Formula  Space group  System  Functional  Density of states within about 0.2 eV of the Fermi energy [states/eV per atom]
Au3 Bi1 In1 Sb1  P2₁/m, No. 11  (001) facet, 8.8 Å thick film  DFT (LDA)  0.398